First-principles data

SiMe3Cl adsorbed on bare IrO2(110), coverage 0.83 per nm², intact by rev-vdW-DF2 (remark: the thin slab distorts; at best metastable, as a reacted form is lower in r2SCAN+rVV10) => shortest bond from adsorbate Cl to surface Ir 2.43 Å
clean rutile TiO$_2$(110) surface, Cl atom (in Cl3Ti; bonded to Ti) of the adsorbed product of the step TiCl4 → TiCl3* + Cl*, θ = 0.87 nm⁻² by r²SCAN on r²SCAN+rVV10 geometries (remark: the product may have lower forms) => Bader charge of Cl (ground state) -0.48 e, Bader charge of Cl (with the core hole, counting its charge) 0.13 e, adsorbate's gain of Bader electrons with the core hole (which overstates the charge transfer) 0.36
RuH$_2$(PF$_3$)$_4$ adsorbed on the Al-terminated (100) face of RuAl after preadsorption of 2.5 CH$_3$ species per nm², surface cell area 1.61 nm² by rev-vdW-DF2 (remark: an adsorbed state may be short-lived) => net Bader charge on the adsorbate -0.25 e, work function change on adsorption -0.34 eV, highest harmonic wavenumber of the adsorbate 1911 cm-1
zinc-blende GaAs [F$\bar{4}$3m], defect pair of a tin-on-gallium substitution and hydrogen at an interstitial site, charge +1, spin 1/2, about C3v symmetry, nucleus: Ga with 4 As at 2.45 to 2.47 Å, 6.91 Å from the atom with the most spin, mean of 3 alike by HSE06 hybrid DFT (remark: this charge is never the stable one; the isotropic part lacks core polarization) => principal ⁶⁹Ga hyperfine value (smallest in size) 12.8 MHz, principal ⁶⁹Ga hyperfine value (middle in size) 13.3 MHz, principal ⁶⁹Ga hyperfine value (largest in size) 14.5 MHz
Al$_3$Nb [I4/mmm], scandium diffusing by the vacancy mechanism, at an Al lattice site with a paired Al vacancy, rich limits bounded by the pure elements or by spontaneously forming vacancies, no competing compounds included by RPBE on r²SCAN geometries (remark: the same calculation in r2SCAN missed its lab check; diffusion in real samples may be far faster) => activation energy of diffusion with equilibrium vacancies (Nb-rich) 2.63 eV, activation energy of diffusion with equilibrium vacancies (Al-rich) 3.19 eV
the reaction Ta((CH3)3CN)(N(CH3)2)2(NH)* + H* → Ta((CH3)3CN)(N(CH3)2)(NH)* + HN(CH3)2* on N-terminated ε-TaN(10-11) by optB88-vdW//rev-vdW-DF2 (remark: this method puts whole depositions too far uphill) => reaction energy (each species adsorbed separately) -0.41 eV
amorphous In-Ga-Zn oxide (In:Ga:Zn = 4:1:1), In atom (with a share of the trapped electrons; neighbours O at 2.17, 2.19, 2.19 and 2.27 Å; nearest metal In at 2.99 Å; 1.89 Å from the defect) at an O vacancy with one H 2.9 Å away (charge -1; as H on metal; the missing O was bonded to 3 In and 1 Zn; the metals nearest to the vacant site are In at 1.9 Å, In at 2.1 Å, Zn at 2.2 Å, In at 2.2 Å and In at 3.6 Å) by r²SCAN ΔSCF (remark: not checked against measurements; a learned potential made the glass; it may ionize in a larger cell; metals trap two of the electrons, and in HSE06 such forms are almost never as stable as charge +1; without the cell's charged background, about 0.2 eV higher per unit of positive charge) => core-level In 3d binding-energy shift (relative to its element's mean in the defect-free film) -0.58 eV
N3≡Ga• + SH near the polar-face Si$_3$N$_4$/GaN interface, interface 1 (Si$_3$N$_4$ on Ga-polar GaN(0001)), 0.6 Å into the GaN by r2SCAN meta-GGA (remark: one site in one model; the site was built around H, so may be tight; a lower structure may be missing; not checked against measurements) => binding energy (positive if bound) relative to a free SH radical (charge 0 before and after) 1.37 eV, binding energy (positive if bound) relative to a free SH radical (Fermi level at mid-gap of GaN) 0.68 eV, binding energy (positive if bound) relative to a free SH radical (Fermi level at the CBM of GaN) 1.37 eV
bare m-HfO$_2$(001) surface, surface O atom (bonded to Hf, and to C of the adsorbate; 0.2 Å above the adsorbate-free surface's top heavy atom) beside intact adsorbed hexafluoroacetylacetone (enol), θ = 0.95 nm⁻² by r²SCAN+rVV10 (remark: the surface is metastable, as it has a lower form; at best metastable, as a reacted form is lower; a bond of the surface opens) => bond length O-Hf 2.07 Å, bond length O-C (to the adsorbate) 1.35 Å
gaseous VHEt3⁺, rearranged, cation of: triethylhydridovanadium by ωB97M-V//ωB97X-D3(BJ) => ground-state spin multiplicity 3
MoCl$_5$(ads) → MoCl$_4$(ads) + Cl(ads) on Mo(321) at a NH precoverage of 10.8 nm⁻², surface cell area 1.11 nm² by harmonic transition-state theory on optB88-vdW//rev-vdW-DF2 (remark: the same calculation in rev-vdW-DF2 missed its lab check on clean surfaces' barriers; the saddle has no imaginary mode on a rigid slab; the layer rearranges into a higher form than its reference, and a lower one may exist; may be too fast, as any rise to the separated fragments isn't counted) => log10 of the reaction probability per collision from the gas (300 °C, if the layer doesn't block it) 0.0
single Ir adatom at a close-packed step of Pt(100) by DFT (PBEsol) (remark: the same calculation in r2SCAN+rVV10 missed its lab check on barriers; the adatom is metastable, as it's lower once it enters or rearranges the surface; functionals disagree on its spin) => hopping barrier on the upper terrace 1.442 eV, hopping barrier along the step's foot 1.013 eV, barrier for descending the step by a hop, from its upper edge 1.599 eV, Ehrlich-Schwoebel barrier by a hop (descent saddle less terrace saddle) 0.102 eV, barrier for descending the step by exchange, from its upper edge 0.589 eV, Ehrlich-Schwoebel barrier by exchange (descent saddle less terrace saddle) -0.908 eV